Simulation summary

surface reaction Ru(CH2CHCHCH2)(CO)3_ads → Ru(CH2CHCHCH)(CO)3_ads + H_ads on Ru(0001) with 7.5 × 10¹⁴ cm⁻² of preadsorbed CO, 1.59 nm² cell; harmonic transition-state theory on rev-vdW-DF2 (remark: this method missed its lab check on clean surfaces' barriers; may be too fast, as any rise to the separated fragments isn't counted); lg(k_fwd/s⁻¹) at 200 °C 5.8; lg(k_fwd/s⁻¹) at 300 °C 7.2; lg(k_fwd/s⁻¹) at 400 °C 8.1; log10 of the reactive sticking coefficient at 300 °C, neglecting site blocking by the layer 0.0
dissociation of the IrO(1,5-cyclooctadiene) adsorbate into Ir(1,5-cyclooctadiene)* and O* on Ir(100), cod: 1,5-cyclooctadiene; harmonic transition-state theory on optB88-vdW//rev-vdW-DF2 (remark: the same calculation in rev-vdW-DF2 missed its lab check on barriers); lg(k_fwd/s⁻¹) at 200 °C 9.5; lg(k_fwd/s⁻¹) at 300 °C 10.2; lg(k_fwd/s⁻¹) at 400 °C 10.6; log10 of the site-normalized backward rate constant in s⁻¹ at unit coverages, 300 °C 5.6
hydrogen transfer to the surface (Si2H6* → SiH3SiH2* + H*) on Si-terminated NbSi2(10-12) with an initial Si adatom density of 13.7 nm⁻², 1.53 nm² cell; harmonic transition-state theory on rev-vdW-DF2 (remark: this method missed its lab check on clean surfaces' barriers; the layer has a lower arrangement that the search missed); lg(k_fwd/s⁻¹) at 200 °C 5.7; lg(k_fwd/s⁻¹) at 300 °C 6.7; lg(k_fwd/s⁻¹) at 400 °C 7.4; log10 of the site-normalized backward rate constant in s⁻¹ at unit coverages, 300 °C -0.4; log10 of the reactive sticking coefficient at 300 °C -4.7
the reaction SiHCl3* → SiHCl2* + Cl* on Si-terminated CoSi2(111) precovered with 3.4 acac per nm², 1.49 nm² cell, acac: acetylacetonate; harmonic transition-state theory on optB88-vdW//rev-vdW-DF2 (remark: the same calculation in rev-vdW-DF2 missed its lab check on clean surfaces' barriers; the layer rearranges into a lower form than its reference; the layer has a lower arrangement that the search missed; the barrier may be too high, as the path starts above the reactants' lowest state; counts from the reactant's rearranged layer; the top may be too high, as its layer is in a higher form than the reactant's; the barrier may be too low, as DFT didn't follow the whole path); lg(k_fwd/s⁻¹) at 200 °C -5.8; lg(k_fwd/s⁻¹) at 300 °C -2.5; lg(k_fwd/s⁻¹) at 400 °C -0.2
the reaction Mo((CH3)3CN)2Cl2* → Mo((CH3)3CN)2Cl* + Cl* on Mo(110) precovered with 6.8 Cl per nm², 1.75 nm² cell; harmonic transition-state theory on RPBE//rev-vdW-DF2 (remark: a ligand has nearly left the adsorbed molecule; an earlier saddle may be higher; may be too fast, as any rise to the separated fragments isn't counted; the reactant is unbound in this method, so this means little); lg(k_fwd/s⁻¹) at 200 °C 10.5; lg(k_fwd/s⁻¹) at 300 °C 10.9; lg(k_fwd/s⁻¹) at 400 °C 11.2
reaction HfCp(NH)Cl* → HfCp(NH)* + Cl* on Hf/N-terminated HfN(100); harmonic transition-state theory on RPBE//rev-vdW-DF2; lg(k_fwd/s⁻¹) at 200 °C 5.1; lg(k_fwd/s⁻¹) at 300 °C 6.5; lg(k_fwd/s⁻¹) at 400 °C 7.4; log10 of the site-normalized backward rate constant in s⁻¹ at unit coverages, 300 °C 6.2
Cl loss from adsorbed CoCl2 to give CoCl* and Cl* on the Co/Si termination of CoSi(100) after preadsorption of 6.8 CH3/nm², 1.17 nm² cell; harmonic transition-state theory on optB88-vdW//rev-vdW-DF2 (remark: the same calculation in rev-vdW-DF2 missed its lab check on clean surfaces' barriers; the layer rearranges into a higher form than its reference, and a lower one may exist; the barrier may be too high, as the path starts above the reactants' lowest state); lg(k_fwd/s⁻¹) at 200 °C 5.8; lg(k_fwd/s⁻¹) at 300 °C 7.2; lg(k_fwd/s⁻¹) at 400 °C 8.1; log10 of the site-normalized backward rate constant in s⁻¹ at unit coverages, 300 °C 5.9
reaction Ta(HN(CH3)2)(N(CH3)2)2(NH)* → Ta(N(CH3)2)2(NH)* + HN(CH3)2* on N-terminated ε-TaN(10-11); harmonic transition-state theory on r2SCAN+rVV10//rev-vdW-DF2 (remark: the same calculation in rev-vdW-DF2 missed its lab check on barriers); lg(k_fwd/s⁻¹) at 200 °C 10.3; lg(k_fwd/s⁻¹) at 300 °C 11.1; lg(k_fwd/s⁻¹) at 400 °C 11.7; log10 of the site-normalized backward rate constant in s⁻¹ at unit coverages, 300 °C -0.7
reaction MoCl5* + SiI3* → MoCl4* + SiClI3* on tetragonal MoSi2(110) with a mixed Mo/Si termination; harmonic transition-state theory on optB88-vdW//rev-vdW-DF2 (remark: the same calculation in rev-vdW-DF2 missed its lab check on barriers); log10 of the forward reaction rate per site in s⁻¹ at unit coverages and 200 °C 2.9; log10 of the forward reaction rate per site in s⁻¹ at unit coverages and 300 °C 4.7; log10 of the forward reaction rate per site in s⁻¹ at unit coverages and 400 °C 5.9; log10 of the site-normalized backward rate constant in s⁻¹ at unit coverages, 300 °C 4.0
reaction Rh(EtCp)(cod)* → Rh(cyclo[CCH2CH2CHCHCH2CH2CH])(EtCp)* + H* on Rh(211), cod: 1,5-cyclooctadiene; harmonic transition-state theory on rev-vdW-DF2 (remark: this method missed its lab check on barriers; an adsorbate's ring lies on the surface, and has nearly left its metal); lg(k_fwd/s⁻¹) at 200 °C 8.9; lg(k_fwd/s⁻¹) at 300 °C 9.6; lg(k_fwd/s⁻¹) at 400 °C 10.1; log10 of the site-normalized backward rate constant in s⁻¹ at unit coverages, 300 °C 4.3
reaction Al(C2H5)3* → Al(C2H5)2* + C2H5* on Al-terminated γ-TiAl(110) precovered with 2.9 CH3CH(CH3)O per nm², 1.37 nm² cell; harmonic transition-state theory on rev-vdW-DF2 (remark: this method missed its lab check on clean surfaces' barriers; it may split as it lands; the saddle has no imaginary mode on a rigid slab; may be too fast, as any rise to the separated fragments isn't counted); lg(k_fwd/s⁻¹) at 200 °C 9.9; lg(k_fwd/s⁻¹) at 300 °C 10.2; lg(k_fwd/s⁻¹) at 400 °C 10.3
reaction SiH3N(CH3)2* → N(CH3)2* + SiH3* on Si-terminated PtSi(011) (axes b < a < c) precovered with 5.1 F per nm², 1.58 nm² cell; harmonic transition-state theory on r2SCAN+rVV10//rev-vdW-DF2 (remark: the same calculation in rev-vdW-DF2 missed its lab check on clean surfaces' barriers; the surface itself rearranges; the layer rearranges into a higher form than its reference, and a lower one may exist; may be too fast, as any rise to the separated fragments isn't counted); lg(k_fwd/s⁻¹) at 200 °C 1.8; lg(k_fwd/s⁻¹) at 300 °C 3.5; lg(k_fwd/s⁻¹) at 400 °C 4.7
bond-breaking step Al(C2H5)I* → AlI* + C2H5* on the Al/Cu-terminated (101) slab of θ-CuAl2; harmonic transition-state theory on r2SCAN+rVV10//rev-vdW-DF2 (remark: the same calculation in rev-vdW-DF2 missed its lab check on barriers); lg(k_fwd/s⁻¹) at 200 °C 3.9; lg(k_fwd/s⁻¹) at 300 °C 5.3; lg(k_fwd/s⁻¹) at 400 °C 6.3; log10 of the site-normalized backward rate constant in s⁻¹ at unit coverages, 300 °C 5.7
reaction Al(CH3CH(CH2)CH3)(MeCp)* → Al(MeCp)* + CH3CH(CH2)CH3* on Al-terminated D023-ZrAl3(110); harmonic transition-state theory on rev-vdW-DF2 (remark: this method missed its lab check on barriers; the saddle has no imaginary mode on a rigid slab); lg(k_fwd/s⁻¹) at 200 °C 10.6; lg(k_fwd/s⁻¹) at 300 °C 10.8; lg(k_fwd/s⁻¹) at 400 °C 11.0; log10 of the site-normalized backward rate constant in s⁻¹ at unit coverages, 300 °C 8.9
reaction NH2* + O* → NH* + OH* on Al-terminated Ni2Al3(10-11); harmonic transition-state theory on rev-vdW-DF2 (remark: this method missed its lab check on barriers); log10 of the forward reaction rate per site in s⁻¹ at unit coverages and 200 °C 1.6; log10 of the forward reaction rate per site in s⁻¹ at unit coverages and 300 °C 3.5; log10 of the forward reaction rate per site in s⁻¹ at unit coverages and 400 °C 4.9; log10 of the site-normalized backward rate constant in s⁻¹ at unit coverages, 300 °C 9.3
reaction Ni(CH2CHCH2)(Cp)* → Ni(cyclo[CCHCHCHCH])(CH2CHCH2)* + H* on Ni/Si-terminated NiSi(111) precovered with 3.5 CH3 per nm², 1.16 nm² cell; harmonic transition-state theory on rev-vdW-DF2 (remark: this method missed its lab check on clean surfaces' barriers; the layer rearranges into a higher form than its reference, and a lower one may exist; the barrier may be far too high, as the path may not begin at the reactant's lowest pose; may be too fast, as any rise to the separated fragments isn't counted); lg(k_fwd/s⁻¹) at 200 °C 2.2; lg(k_fwd/s⁻¹) at 300 °C 4.1; lg(k_fwd/s⁻¹) at 400 °C 5.5
reaction Al(iPr-amd)I* → AlI* + iPr-amd* on Al/Cu-terminated η2-CuAl(001) (axes b < c < a), iPr-amd: N,N'-diisopropylacetamidinate; harmonic transition-state theory on rev-vdW-DF2 (remark: this method missed its lab check on barriers); lg(k_fwd/s⁻¹) at 200 °C 1.9; lg(k_fwd/s⁻¹) at 300 °C 4.1; lg(k_fwd/s⁻¹) at 400 °C 5.6; log10 of the site-normalized backward rate constant in s⁻¹ at unit coverages, 300 °C 4.0
splitting of chemisorbed MoBr2 into adsorbed MoBr and a bromine adatom on Si-terminated Mo5Si3(110); harmonic transition-state theory on optB88-vdW//rev-vdW-DF2 (remark: the same calculation in rev-vdW-DF2 missed its lab check on barriers); lg(k_fwd/s⁻¹) at 200 °C -1.6; lg(k_fwd/s⁻¹) at 300 °C 0.9; lg(k_fwd/s⁻¹) at 400 °C 2.7; log10 of the site-normalized backward rate constant in s⁻¹ at unit coverages, 300 °C 4.8
the reaction Ni(CH2CHCH2)* → Ni* + CH2CHCH2* on Si-terminated NiSi2(111) precovered with 7.8 Si per nm², 1.15 nm² cell; harmonic transition-state theory on rev-vdW-DF2 (remark: this method missed its lab check on clean surfaces' barriers; the surface itself rearranges; the saddle has no imaginary mode on a rigid slab; DFT didn't follow the whole path); lg(k_fwd/s⁻¹) at 200 °C 1.3; lg(k_fwd/s⁻¹) at 300 °C 3.5; lg(k_fwd/s⁻¹) at 400 °C 5.1; log10 of the site-normalized backward rate constant in s⁻¹ at unit coverages, 300 °C 1.1
the reaction SiH2I2* → SiHI2* + H* on Ni-terminated δ-Ni2Si(100) (axes b < a < c) precovered with 22.9 Ni per nm², 1.05 nm² cell; harmonic transition-state theory on rev-vdW-DF2 (remark: this method missed its lab check on clean surfaces' barriers; it may split as it lands; the saddle is mainly another motion than the bond's breaking; further bonds break past the saddle); lg(k_fwd/s⁻¹) at 200 °C 12.3; lg(k_fwd/s⁻¹) at 300 °C 12.3; lg(k_fwd/s⁻¹) at 400 °C 12.3
splitting of chemisorbed AlH2(CH2CHCH2) into adsorbed AlH(CH2CHCH2) and a hydrogen adatom on Al-terminated NiAl(100); harmonic transition-state theory on optB88-vdW//rev-vdW-DF2 (remark: the same calculation in rev-vdW-DF2 missed its lab check on barriers); lg(k_fwd/s⁻¹) at 200 °C 9.2; lg(k_fwd/s⁻¹) at 300 °C 9.9; lg(k_fwd/s⁻¹) at 400 °C 10.5; log10 of the site-normalized backward rate constant in s⁻¹ at unit coverages, 300 °C 8.8; log10 of the reactive sticking coefficient at 300 °C 0.0
reaction Ti(N(CH3)2)2Cl2* → Ti(N(CH3)2)Cl2* + N(CH3)2* on Al-terminated Al3Ti(110) precovered with 2.9 N(CH3)2 per nm², 1.4 nm² cell; harmonic transition-state theory on optB88-vdW//rev-vdW-DF2 (remark: the same calculation in rev-vdW-DF2 missed its lab check on clean surfaces' barriers; the layer rearranges into a higher form than its reference, and a lower one may exist; may be too fast, as any rise to the separated fragments isn't counted); lg(k_fwd/s⁻¹) at 200 °C 0.6; lg(k_fwd/s⁻¹) at 300 °C 2.5; lg(k_fwd/s⁻¹) at 400 °C 3.9; log10 of the reactive sticking coefficient at 300 °C, neglecting site blocking by the layer -12.3
reaction MoCp2* + H* → Mo(Cp)* + CpH* on Mo/N-terminated β-Mo2N(001); harmonic transition-state theory on optB88-vdW//rev-vdW-DF2 (remark: the same calculation in rev-vdW-DF2 missed its lab check on barriers; an adsorbate's ring lies on the surface, and has nearly left its metal; a lower path, on which other bonds change too, may exist; only an estimate, as no saddle converged); log10 of the forward reaction rate per site in s⁻¹ at unit coverages and 200 °C -10.8; log10 of the forward reaction rate per site in s⁻¹ at unit coverages and 300 °C -6.4; log10 of the forward reaction rate per site in s⁻¹ at unit coverages and 400 °C -3.3
reaction Ti(N(CH3)2)3(Cp)* → Ti(cyclo[CCHCHCHCH])(N(CH3)2)3* + H* on Si-terminated C54-TiSi2(111) precovered with 8.8 Cl per nm², 1.82 nm² cell; harmonic transition-state theory on RPBE//rev-vdW-DF2 (remark: the surface itself rearranges; the layer rearranges into a lower form than its reference; an adsorbed state may be short-lived; counts from the reactant's rearranged layer; the top may be too high, as its layer is in a higher form than the reactant's; may include a further rebuilding of the surface; may be too fast, as any rise to the separated fragments isn't counted; the reactant is unbound in this method, so this means little); lg(k_fwd/s⁻¹) at 200 °C -20.7; lg(k_fwd/s⁻¹) at 300 °C -14.6; lg(k_fwd/s⁻¹) at 400 °C -10.3
reaction SiH3N(CH3)2* → N(CH3)2* + SiH3* on Si-terminated Mo3Si(110) precovered with 3.7 N(CH3)2 per nm², 1.35 nm² cell; harmonic transition-state theory on r2SCAN+rVV10//rev-vdW-DF2 (remark: the same calculation in rev-vdW-DF2 missed its lab check on clean surfaces' barriers; the layer rearranges into a higher form than its reference, and a lower one may exist; the search may have missed a lower arrangement of the layer; may be too fast, as any rise to the separated fragments isn't counted); lg(k_fwd/s⁻¹) at 200 °C -1.9; lg(k_fwd/s⁻¹) at 300 °C 0.5; lg(k_fwd/s⁻¹) at 400 °C 2.2
reaction Co(tmeda)(C2H4)Cl* → Co(tmeda)Cl* + C2H4* on Co(0001), tmeda: tetramethylethylenediamine; harmonic transition-state theory on RPBE//rev-vdW-DF2 (remark: a bond is so stretched that an adsorbate may be little more than its pieces; only an estimate, as no saddle converged); lg(k_fwd/s⁻¹) at 200 °C 12.8; lg(k_fwd/s⁻¹) at 300 °C 12.7; lg(k_fwd/s⁻¹) at 400 °C 12.6
reaction N2* → 2 N* on Si-terminated tetragonal WSi2(112) precovered with 14.5 Si per nm², 1.24 nm² cell; harmonic transition-state theory on rev-vdW-DF2 (remark: this method missed its lab check on clean surfaces' barriers; the surface itself rearranges; the layer rearranges into a lower form than its reference; an adsorbed state may be short-lived; the barrier may be far too high, as the path may not begin at the reactant's lowest pose; the search may have missed a lower arrangement of the layer); lg(k_fwd/s⁻¹) at 200 °C -1.1; lg(k_fwd/s⁻¹) at 300 °C 0.6; lg(k_fwd/s⁻¹) at 400 °C 1.8
Al(C2H5)3* dissociation to Al(C2H5)2* and C2H5* on the Al-terminated RuAl(100) surface at a precoverage of 11.2 F nm⁻², 1.07 nm² cell; harmonic transition-state theory on rev-vdW-DF2 (remark: this method missed its lab check on clean surfaces' barriers; the layer rearranges into a higher form than its reference, and a lower one may exist; it may split as it lands; may be too fast, as any rise to the separated fragments isn't counted); lg(k_fwd/s⁻¹) at 200 °C 12.1; lg(k_fwd/s⁻¹) at 300 °C 12.2; lg(k_fwd/s⁻¹) at 400 °C 12.3
SiHCl3* → SiHCl2* + Cl* reaction on CO-precovered (6.2 CO/nm²) RuSi(110) of CsCl type with Ru/Si termination, 0.97 nm² cell; harmonic transition-state theory on rev-vdW-DF2 (remark: this method missed its lab check on clean surfaces' barriers; DFT didn't follow the whole path); lg(k_fwd/s⁻¹) at 200 °C -1.9; lg(k_fwd/s⁻¹) at 300 °C 0.4; lg(k_fwd/s⁻¹) at 400 °C 2.0; log10 of the reactive sticking coefficient at 300 °C, neglecting site blocking by the layer -11.8
the reaction H2* → 2 H* on Si-terminated IrSi(011) (axes b < a < c) precovered with 12.7 H per nm², 1.57 nm² cell; harmonic transition-state theory on rev-vdW-DF2 (remark: this method missed its lab check on clean surfaces' barriers; DFT didn't follow the whole path); lg(k_fwd/s⁻¹) at 200 °C 9.3; lg(k_fwd/s⁻¹) at 300 °C 9.6; lg(k_fwd/s⁻¹) at 400 °C 9.8; log10 of the site-normalized backward rate constant in s⁻¹ at unit coverages, 300 °C 9.3; log10 of the reactive sticking coefficient at 300 °C, neglecting site blocking by the layer -1.8